First-principles data

compound & space group & functional & mean N–neighbor distance (2 nearest neighbors) [Å] & mean P–neighbor distance (2 nearest neighbors) [Å] \\
\hline
Al2B2NP3 & Pm & PBEsol & 1.598 & 2.015 \\